Calculated properties

Formula	System	Method	Remark	Result
the reaction AlH2I* → AlHI* + H* on Al/Cu-terminated η2-CuAl(001) (axes b < c < a)	-	optB88-vdW//rev-vdW-DF2	the same calculation in rev-vdW-DF2 missed its lab check; a lower path, on which other bonds change too, may exist; the barrier may be too low, as DFT didn't follow the whole path	activation barrier relative to the adsorbed reactant 0.83 eV; transition-state energy referenced to the vapour-phase reactant -1.41 eV
α-cristobalite SiO2(101) with 4.9 Q³ silanols/nm²	surface O atom (bonded to Si, and to Cu of the adsorbate; 0.4 Å below the adsorbate-free surface's top heavy atom) beside the adsorbed product of the step O-H* + Cu(dmap)2 → O-Cu(dmap)* + Hdmap (dmap = 1-dimethylamino-2-propoxo), coverage 0.61 × 10¹⁴ cm⁻²	r2SCAN on r2SCAN+rVV10 geometries	the product may have lower forms	ground-state Bader charge of O -1.46 e; Bader charge on O in the core-hole state, including the charge of the hole -0.84 e